Simulation summary

At the RPBE level, the (010) CrB-type BNb surface (remark: on (010), C next to B and Nb, O to Nb) shows a RPBE activation energy for CO* dissociation of 0.53 eV, a CO dissociation TS energy (RPBE) of -2.39 eV and a final-state energy EFS for CO dissociation (adjacent fragments, RPBE) of -2.77 eV.

At the RPBE level, the (001) Ag₂Li₃ surface (P4/mmm, #123) (remark: on the first side of (001), next to Li) shows a RPBE activation energy for CO* dissociation of 0.65 eV and a CO dissociation TS energy (RPBE) of -0.20 eV.

According to RPBE, the (101̄3) Hf₃N₄Sc₂ surface (P3̄m1, #164) (remark: on (10−13), next to Hf) has a RPBE activation energy for CO* dissociation of 0.33 eV and a final-state energy EFS for CO dissociation (adjacent fragments, RPBE) of -5.69 eV.